DFT results

compound  symmetry  case  functional  result
gamma-TeO2  P212121  Ti substituting for Te, 1 in 8  DFT-HSE06  substitution energy E_sub -5.90 eV
CoPt3Al4  R3  -  DFT-r2SCAN  mass density 11.21 g/cm3; avg. NN distance r_NN 2.490 Å; a-axis length 6.817 Å; length of lattice vector c 8.301 Å; mean interatomic distance between platinum and its 7 nearest neighbouring atoms 2.585 Å; mean interatomic distance between cobalt and its 7 nearest neighbouring atoms 2.554 Å
N6 Nb2 Ti1 V3  P1, no. 1  neutral vanadium antisite on the Nb site (site 1 of 2), 36-site supercell, all Δμ = 0 relative to the elemental phases  SevenNet-l3i5 (machine-learned potential)  defect formation energy 0.14 eV
Mg2AgGaS4  I-42m  -  TASK  E_onset (α = 10 μm⁻¹) 4.357 eV; reflectivity at 589 nm 12.53 %; RI at 589 nm 2.095; imaginary part of the refractive index at 589 nm 0.000; RI at 193 nm 2.503; imaginary part of the refractive index at 193 nm 0.696